Simulation summary

At the rev-vdW-DF2 level, the reaction MoO2(acac)2* → MoO2(acac)* + acac* on Mo(110) precovered with 24.0 B per nm² (1.75 nm² cell, acac: acetylacetonate) (remark: this method missed its lab check on clean surfaces' barriers; the search may have missed a lower arrangement of the layer; the saddle is mainly another motion than the bond's breaking) shows an apparent activation energy relative to the gas-phase reactant of -1.76 eV.
At the HSE06 hybrid DFT level, Au on In's site in InAl3As4 (P-43m) (an ordered alloy) shows a shortest Au–As separation, defect charge +1 of 2.48 Å, a displacement of Au from the lattice site in charge state +1 of 0.17 Å, a shortest Au–As separation, defect charge 0 of 2.52 Å, a displacement of Au from the lattice site in charge state 0 of 0.00 Å, a shortest Au–As separation, defect charge -1 of 2.53 Å and a displacement of Au from the lattice site in charge state -1 of 0.01 Å.
According to BEEF-vdW on rescaled rev-vdW-DF2 geometries, outward migration of silicon at Rh(111) (1.8 Si/nm², subsurface (2.15–4.3 Å) → surface, most stable sites) (remark: not checked against measurements; metastable, as a structure with a displaced host atom lies lower; the saddle leads to a state with a displaced host atom; not the effective barrier, as the route passes a lower minimum that would trap the atom) has an ETS − EIS without zero-point energy of 0.30 eV.
At the r²SCAN+rVV10 level, the ligand transfer F* + PCl3 → Cl* + PFCl2, which hands Cl to a top Zn atom (originally bonded to 4 F and 1 O) on fluorinated (101̄0) facet of wurtzite-phase ZnO carrying 11.9 F per square nanometre (in-plane supercell area: 1.34 nm2) (remark: this method missed its lab check on barriers; a higher saddle may lie on the way; the barrier may be largely the molecule's release from another site; the surface is metastable, as it has a lower form) shows an activation energy Ea, referenced to the adsorbed state of 0.52 eV, an energy of the transition state relative to the isolated reactants of -0.16 eV and an activation energy of the reverse reaction, measured from the adsorbed products of 0.68 eV.
According to PBEsol on HSE06 geometries, Zn on Ga's site next to interstitial Li in beta-Ga2O3 (C2/m) (charge +1, spin 1/2, on the Ga site with 4 O at a mean 1.84 Å, about C1 symmetry, nucleus: Ga with 4 O at 1.82 to 1.88 Å, 3.12 Å from the atom with the most spin) (remark: the isotropic part lacks core polarization) has a gallium-69 contact hyperfine constant of -31.9 MHz and a Ga-69 dipolar hyperfine constant A_dip (A∥ = A_iso + 2A_dip) of 0.88 MHz.
At the PBEsol on HSE06 geometries level, a zinc substitutional on germanium in rutile GeO₂ (P4₂/mnm) (charge -1, spin 1/2, about D2h symmetry, nucleus: Ge with 6 O at 1.87 to 1.91 Å, 5.74 Å from the atom with the most spin, mean of 2 alike) (remark: not a gapped ground state in this method) shows a CQ(⁷³Ge) of 16.7 MHz and a site spin magnetisation (Voronoi-cell integration) of 0.000 electrons.
At the r²SCAN+rVV10 level, the band of the Si-P stretch of PH2 bonded to Si (mixed with the motion of the slab's own bonds; one mode per cell) at the reacting site after the step PH3(g) → PH2* + H* (at the two atoms of one dimer (bare Si and bare Si)) on clean Si₀.₇₅Ge₀.₂₅(001)-2×1 slab (slab model with a cell area of 2.4 nm²) (remark: the product may have lower forms) shows an average length of the stretching bonds of 2.267 Å, a longitudinal Cartesian force constant between the bonded atoms of 9.4 eV/Å² and a fraction of the band's vibrational character from the assigned motion of 79 %.
At the G0W0@ωB97X-D3(BJ)//ωB97X-D3(BJ) level, gaseous Ir(MeCp)(chd) (name: (1,3-cyclohexadiene)(methylcyclopentadienyl)iridium) (remark: not checked against measurements) shows an ionisation energy of occupied level 13, counted from the highest, degenerate levels grouped of 13.8 eV, an ionisation energy of occupied level 14, counted from the highest, degenerate levels grouped of 14.5 eV, an ionisation energy of occupied level 15, counted from the highest, degenerate levels grouped of 14.9 eV, an ionisation energy of occupied level 16, counted from the highest, degenerate levels grouped of 16.1 eV, an ionisation energy of occupied level 17, counted from the highest, degenerate levels grouped of 16.8 eV and an ionisation energy of occupied level 18, counted from the highest, degenerate levels grouped of 17.8 eV.